Simulation summary

| compound | system | method | remark | lower bound on log10 of the ratio of the uptake rate on H-terminated Si to that on SiO₂ at 150 °C | upper bound of log₁₀ of the uptake rate on hydrogen-terminated silicon relative to SiO₂ at 150 °C |
|---|---|---|---|---|---|
| Si(100)-(2×1), with one H on each dimer atom versus amorphous SiO2 with 4.1 OH per nm² | initial uptake of HfCl4 after the inhibitor acetic acid (100 Pa; a layer with a one-molecule gap in each cell wherever it stays), precursor at 10 Pa | transition-state theory on optB88-vdW//r2SCAN+rVV10 (no better than guessing on published processes) | r2SCAN+rVV10 missed its lab check on sticking probabilities; first steps on ideal surfaces, not a film's selectivity; one patch of a glass that a learned potential made; the limits are for a further step that takes 1 s or no time; the slab has a lower form; this approach missed its lab check on selectivity; uptake on SiO2 may be too low | -18.9 | -12.3 |